Computed values

* diamond (carbon), spin-unpolarized: r²SCAN E_form 0.11 eV atom⁻¹ [observed: C (diamond, Fd-3m): formation enthalpy 1.896 kJ/mol (298 K)]
* mercuric fluoride(1 5 1) surface (space group Cmce, #64): r²SCAN (remark: perhaps lowered by a distortion) specific surface energy 0.37 J m⁻²
* copper iron rhodium oxide Cu2FeRh3O7 (space group R3m, #160): r2SCAN+U rigidity modulus 54 GPa, tensile modulus 150 GPa
* zirconium tin sulfide ZrSnS4 (space group P2/c, #13): r2SCAN+rVV10 mean atomic volume 23.3 Å³ per atom